Computed values

According to r2SCAN+rVV10, Cs12HfSiTe2F16 (R-3m) has a bulk modulus K of 25 GPa.
At the r2SCAN level, Sr6MgCu22 (Fm-3m) shows a bulk modulus K of 60 GPa.